Simulation summary

Crystal	Case	Functional	Remark	Result
gaseous Mo(PhEt)(CO)	name: carbonyl(ethylbenzene)molybdenum	ωB97M-V//ωB97X-D3(BJ)	-	proportion of Mo 4d character in the vertically ionised molecular orbital 80 %; proportion of C 2p character in the vertically ionised molecular orbital 12 %; r_rms of the orbital vacated on vertical ionisation 1.6 Å
gaseous MoO2(OEt)	name: ethoxodioxomolybdenum	ωB97M-V//ωB97X-D3(BJ)	-	proportion of Mo 4d character in the vertically ionised molecular orbital 56 %; proportion of O 2p character in the vertically ionised molecular orbital 20 %; proportion of Mo 5s character in the vertically ionised molecular orbital 19 %; portion of the vertically ionised orbital falling outside the shells occupied in the free atoms 6 %; r_rms of the orbital vacated on vertical ionisation 1.4 Å
gaseous Mo(EtCp)2H	name: bis(ethylcyclopentadienyl)hydridomolybdenum	ωB97M-V//ωB97X-D3(BJ)	-	proportion of Mo 4d character in the vertically ionised molecular orbital 76 %; proportion of C 2p character in the vertically ionised molecular orbital 22 %; r_rms of the orbital vacated on vertical ionisation 1.6 Å
gaseous MoCp(OMe)	name: (cyclopentadienyl)(methoxo)molybdenum	ωB97M-V//ωB97X-D3(BJ)	-	proportion of Mo 4d character in the vertically ionised molecular orbital 84 %; proportion of C 2p character in the vertically ionised molecular orbital 15 %; r_rms of the orbital vacated on vertical ionisation 1.4 Å
gaseous Mo(O2CH)3	name: tris(formato)molybdenum	ωB97M-V//ωB97X-D3(BJ)	-	proportion of Mo 4d character in the vertically ionised molecular orbital 79 %; proportion of O 2p character in the vertically ionised molecular orbital 15 %; r_rms of the orbital vacated on vertical ionisation 1.3 Å
gaseous Mo(C6H6)(CO)	name: (benzene)(carbonyl)molybdenum	ωB97M-V//ωB97X-D3(BJ)	-	proportion of Mo 4d character in the vertically ionised molecular orbital 80 %; proportion of C 2p character in the vertically ionised molecular orbital 12 %; r_rms of the orbital vacated on vertical ionisation 1.6 Å
gaseous MoH2Cl	name: chlorodihydridomolybdenum	ωB97M-V//ωB97X-D3(BJ)	-	proportion of Mo 4d character in the vertically ionised molecular orbital 73 %; proportion of Cl 3p character in the vertically ionised molecular orbital 16 %; proportion of Mo 5s character in the vertically ionised molecular orbital 8 %; r_rms of the orbital vacated on vertical ionisation 1.4 Å
gaseous Mo(O)EtCl	name: chloro(ethyl)oxomolybdenum	ωB97M-V//ωB97X-D3(BJ)	a ground state's spin is unsure	proportion of Mo 4d character in the vertically ionised molecular orbital 78 %; proportion of Mo 5s character in the vertically ionised molecular orbital 8 %; proportion of C 2p character in the vertically ionised molecular orbital 5 %; r_rms of the orbital vacated on vertical ionisation 1.4 Å
gaseous MoCl(NCMe)	name: (acetonitrile)chloromolybdenum	ωB97M-V//ωB97X-D3(BJ)	a ground state's spin is unsure	proportion of Mo 4d character in the vertically ionised molecular orbital 49 %; proportion of Mo 5s character in the vertically ionised molecular orbital 44 %; r_rms of the orbital vacated on vertical ionisation 1.6 Å
gaseous MoOFCl	name: chlorofluorooxomolybdenum	ωB97M-V//ωB97X-D3(BJ)	-	proportion of Mo 4d character in the vertically ionised molecular orbital 70 %; proportion of Cl 3p character in the vertically ionised molecular orbital 20 %; proportion of F 2p character in the vertically ionised molecular orbital 7 %; r_rms of the orbital vacated on vertical ionisation 1.5 Å
gaseous MoSF	name: fluorosulfidomolybdenum	ωB97M-V//ωB97X-D3(BJ)	-	proportion of Mo 4d character in the vertically ionised molecular orbital 38 %; proportion of Mo 5s character in the vertically ionised molecular orbital 38 %; proportion of S 3p character in the vertically ionised molecular orbital 16 %; portion of the vertically ionised orbital falling outside the shells occupied in the free atoms 6 %; r_rms of the orbital vacated on vertical ionisation 1.7 Å
gaseous Mo(MeCp)(CO)	name: carbonyl(methylcyclopentadienyl)molybdenum	ωB97M-V//ωB97X-D3(BJ)	a ground state's spin is unsure	proportion of Mo 4d character in the vertically ionised molecular orbital 71 %; proportion of C 2p character in the vertically ionised molecular orbital 15 %; proportion of O 2p character in the vertically ionised molecular orbital 11 %; r_rms of the orbital vacated on vertical ionisation 1.7 Å
gaseous MoCl(NH2)	name: amidochloromolybdenum	ωB97M-V//ωB97X-D3(BJ)	-	proportion of Mo 4d character in the vertically ionised molecular orbital 44 %; proportion of Mo 5s character in the vertically ionised molecular orbital 38 %; proportion of N 2p character in the vertically ionised molecular orbital 8 %; proportion of Cl 3p character in the vertically ionised molecular orbital 4 %; portion of the vertically ionised orbital falling outside the shells occupied in the free atoms 5 %; r_rms of the orbital vacated on vertical ionisation 1.6 Å
gaseous MoH(CO)2	name: dicarbonylhydridomolybdenum	ωB97M-V//ωB97X-D3(BJ)	-	proportion of Mo 4d character in the vertically ionised molecular orbital 76 %; proportion of O 2p character in the vertically ionised molecular orbital 14 %; proportion of C 2p character in the vertically ionised molecular orbital 8 %; r_rms of the orbital vacated on vertical ionisation 1.6 Å
gaseous Mo(C2H4)(CO)2	name: dicarbonyl(ethylene)molybdenum	ωB97M-V//ωB97X-D3(BJ)	-	proportion of Mo 4d character in the vertically ionised molecular orbital 73 %; proportion of O 2p character in the vertically ionised molecular orbital 12 %; proportion of C 2p character in the vertically ionised molecular orbital 10 %; r_rms of the orbital vacated on vertical ionisation 1.6 Å
gaseous MoCp2Me2	name: bis(cyclopentadienyl)dimethylmolybdenum	ωB97M-V//ωB97X-D3(BJ)	-	proportion of Mo 4d character in the vertically ionised molecular orbital 76 %; proportion of C 2p character in the vertically ionised molecular orbital 18 %; r_rms of the orbital vacated on vertical ionisation 1.6 Å
gaseous Mo(CO)4(PF3)	name: tetracarbonyl(trifluorophosphine)molybdenum	ωB97M-V//ωB97X-D3(BJ)	-	proportion of Mo 4d character in the vertically ionised molecular orbital 68 %; proportion of O 2p character in the vertically ionised molecular orbital 19 %; proportion of C 2p character in the vertically ionised molecular orbital 11 %; r_rms of the orbital vacated on vertical ionisation 1.8 Å
gaseous Mo(EtCp)(CO)2(NO)	name: dicarbonyl(ethylcyclopentadienyl)(nitrosyl)molybdenum	ωB97M-V//ωB97X-D3(BJ)	-	proportion of Mo 4d character in the vertically ionised molecular orbital 61 %; proportion of C 2p character in the vertically ionised molecular orbital 20 %; proportion of O 2p character in the vertically ionised molecular orbital 16 %; r_rms of the orbital vacated on vertical ionisation 1.8 Å
gaseous Mo(NtBu)Br2	name: dibromo(tert-butylimido)molybdenum	ωB97M-V//ωB97X-D3(BJ)	-	proportion of Mo 4d character in the vertically ionised molecular orbital 67 %; proportion of Br 4p character in the vertically ionised molecular orbital 31 %; r_rms of the orbital vacated on vertical ionisation 1.7 Å
gaseous MoCpBr2	name: dibromo(cyclopentadienyl)molybdenum	ωB97M-V//ωB97X-D3(BJ)	-	proportion of Mo 4d character in the vertically ionised molecular orbital 60 %; proportion of Br 4p character in the vertically ionised molecular orbital 32 %; proportion of C 2p character in the vertically ionised molecular orbital 4 %; r_rms of the orbital vacated on vertical ionisation 1.8 Å
gaseous MoMe3	name: trimethylmolybdenum	ωB97M-V//ωB97X-D3(BJ)	-	proportion of Mo 4d character in the vertically ionised molecular orbital 70 %; proportion of Mo 5s character in the vertically ionised molecular orbital 17 %; proportion of C 2p character in the vertically ionised molecular orbital 9 %; r_rms of the orbital vacated on vertical ionisation 1.4 Å
gaseous MoOCl(NEt2)	name: chloro(diethylamido)oxomolybdenum	ωB97M-V//ωB97X-D3(BJ)	a ground state's spin is unsure; spin-contaminated	proportion of Mo 4d character in the vertically ionised molecular orbital 42 %; proportion of N 2p character in the vertically ionised molecular orbital 30 %; proportion of O 2p character in the vertically ionised molecular orbital 8 %; proportion of H 1s character in the vertically ionised molecular orbital 7 %; proportion of Cl 3p character in the vertically ionised molecular orbital 5 %; r_rms of the orbital vacated on vertical ionisation 1.9 Å
gaseous MoEtCl4	name: tetrachloro(ethyl)molybdenum	ωB97M-V//ωB97X-D3(BJ)	-	proportion of Mo 4d character in the vertically ionised molecular orbital 63 %; proportion of Cl 3p character in the vertically ionised molecular orbital 34 %; r_rms of the orbital vacated on vertical ionisation 1.7 Å
gaseous Mo(NtBu)F2	name: (tert-butylimido)difluoromolybdenum	ωB97M-V//ωB97X-D3(BJ)	-	proportion of Mo 4d character in the vertically ionised molecular orbital 80 %; proportion of F 2p character in the vertically ionised molecular orbital 17 %; r_rms of the orbital vacated on vertical ionisation 1.2 Å
gaseous MoBr3	name: molybdenum tribromide	ωB97M-V//ωB97X-D3(BJ)	-	proportion of Mo 4d character in the vertically ionised molecular orbital 66 %; proportion of Br 4p character in the vertically ionised molecular orbital 32 %; r_rms of the orbital vacated on vertical ionisation 1.7 Å
gaseous MoO2(NMe2)	name: (dimethylamido)dioxomolybdenum	ωB97M-V//ωB97X-D3(BJ)	-	proportion of Mo 4d character in the vertically ionised molecular orbital 58 %; proportion of Mo 5s character in the vertically ionised molecular orbital 19 %; proportion of O 2p character in the vertically ionised molecular orbital 16 %; portion of the vertically ionised orbital falling outside the shells occupied in the free atoms 5 %; r_rms of the orbital vacated on vertical ionisation 1.4 Å
gaseous MoCl(CO)3	name: tricarbonylchloromolybdenum	ωB97M-V//ωB97X-D3(BJ)	-	proportion of Mo 4d character in the vertically ionised molecular orbital 48 %; proportion of O 2p character in the vertically ionised molecular orbital 20 %; proportion of C 2p character in the vertically ionised molecular orbital 14 %; proportion of Cl 3p character in the vertically ionised molecular orbital 10 %; proportion of Mo 5s character in the vertically ionised molecular orbital 5 %; r_rms of the orbital vacated on vertical ionisation 1.9 Å
gaseous Mo(C2H4)	name: (ethylene)molybdenum	ωB97M-V//ωB97X-D3(BJ)	-	proportion of Mo 4d character in the vertically ionised molecular orbital 61 %; proportion of Mo 5s character in the vertically ionised molecular orbital 31 %; proportion of C 2p character in the vertically ionised molecular orbital 6 %; r_rms of the orbital vacated on vertical ionisation 1.6 Å
gaseous Mo(iPrCp)2H2	name: dihydridobis(isopropylcyclopentadienyl)molybdenum	ωB97M-V//ωB97X-D3(BJ)	-	proportion of Mo 4d character in the vertically ionised molecular orbital 80 %; proportion of C 2p character in the vertically ionised molecular orbital 18 %; r_rms of the orbital vacated on vertical ionisation 1.6 Å
gaseous MoF2Cl2	name: dichlorodifluoromolybdenum	ωB97M-V//ωB97X-D3(BJ)	-	proportion of Mo 4d character in the vertically ionised molecular orbital 62 %; proportion of Cl 3p character in the vertically ionised molecular orbital 21 %; proportion of F 2p character in the vertically ionised molecular orbital 13 %; portion of the vertically ionised orbital falling outside the shells occupied in the free atoms 4 %; r_rms of the orbital vacated on vertical ionisation 1.5 Å
gaseous MoO(acac)2	name: bis(acetylacetonato)oxomolybdenum	ωB97M-V//ωB97X-D3(BJ)	-	proportion of Mo 4d character in the vertically ionised molecular orbital 87 %; proportion of O 2p character in the vertically ionised molecular orbital 8 %; r_rms of the orbital vacated on vertical ionisation 1.3 Å
gaseous MoCl4(OiPr)	name: tetrachloro(isopropoxo)molybdenum	ωB97M-V//ωB97X-D3(BJ)	-	proportion of Mo 4d character in the vertically ionised molecular orbital 60 %; proportion of Cl 3p character in the vertically ionised molecular orbital 37 %; r_rms of the orbital vacated on vertical ionisation 1.7 Å